Computed values

r2SCAN meta-GGA gives the (110) face of spinel Yb2MgS4 (YbS2 termination above YbMgS2, from the bulk band edges) an ionisation energy of 5.17 eV.